{"compound": "RaP2O6", "space_group": "P-31m", "method": "DFT-r2SCAN", "energy of formation [eV per atom]": -2.43}
{"compound": "BeMn2O8", "space_group": "P-3m1", "method": "rVV10", "lowest optical phonon at the zone centre (negative if imaginary) [cm⁻¹]": -67.05}
{"compound": "ScAlB2N4", "space_group": "Pm", "method": "DFT (LDA)", "hole mass (harmonic mean over directions) [m_e]": 1.228}
{"compound": "Rb2Te5", "space_group": "C2/m", "system": "same cell size and shape as Cs2Te5", "method": "DFT-PBEsol", "calculated band gap [eV]": 0.19}
{"compound": "lead disulfide (PbS2)", "space_group": "I4/mcm", "method": "DFT (LDA)", "energy of formation [eV per atom]": -0.51}
{"compound": "perovskite YRuO3", "system": "+2.4% biaxial (010) strain at constant perpendicular cell length", "method": "DFT-PBEsol", "lowest optical phonon at the zone centre (negative if imaginary) [cm⁻¹]": 74.91}
{"compound": "TaAu", "space_group": "P4/nmm", "system": "4 + 4 superlattice", "method": "DFT-HSE06", "remark": "doubtful: it includes the strain energy of another functional's geometry", "energy of formation [eV per atom]": -0.09}
{"compound": "C15 NbCr2", "space_group": "Fd-3m", "system": "uniaxial strain ∥ [110]: +1.2%", "method": "PET-OMat-S (machine-learned potential)", "remark": "without LO-TO splitting", "top optical phonon [cm⁻¹]": 388}
{"compound": "α-cristobalite SiO2", "space_group": "P41212", "method": "DFT-HSE06", "calculated band gap [eV]": 7.51, "observed": "SiO2 (amorphous): band gap = 8.9 eV (approximate)"}
{"compound": "Ni2CuMg3", "space_group": "P-3m1", "method": "DFT (LDA)", "volume [Å³ per atom]": 13.6}
{"compound": "Ti2Rh", "space_group": "I4/mmm", "system": "uniaxial strain ∥ [001]: -3%", "method": "DFT-HSE06", "calculated band gap [eV]": 0.00, "observed": "unstrained Ti2Rh (phase not stated): band gap = 0 eV (a metal, no gap)"}
{"compound": "mercury(II) selenide (HgSe)", "space_group": "P3_221", "system": "uniaxial strain ∥ [1-100]: -0.75%", "method": "DFT-HSE06", "lowest optical phonon at the zone centre (negative if imaginary) [cm⁻¹]": 28.67}
{"compound": "hexagonal boron nitride", "system": "pressure: 4 GPa", "method": "r2SCAN+rVV10", "lattice constant a [Å]": 2.495, "lattice constant c [Å]": 6.039, "density [g/cm³]": 2.532, "mean distance to the nearest neighbour [Å]": 1.440, "shortest distance from B to its first shell of neighbours [Å]": 1.440, "longest distance from B to its first shell of neighbours [Å]": 1.440, "observed": "BN (graphite-like, P63/mmc) at ambient pressure: density = 2.25 g/cm³ (crystal specific gravity); BN (hexagonal (h-BN), P63/mmc) at ambient pressure: a = 2.504, c = 6.666 Å"}
{"compound": "Sr3SnS4", "space_group": "Pmm2", "system": "at 6 GPa", "method": "DFT (LDA)", "volume [Å³ per atom]": 23.2}
{"compound": "In2GaAl2P5", "space_group": "I-4m2", "system": "+1.5% shear strain between [110] and [001]", "method": "vdW-DF-cx", "calculated smallest direct gap [eV]": 1.452}
{"compound": "AlSBr", "space_group": "C2/m", "method": "DD-PBE0", "calculated smallest direct gap [eV]": 5.516}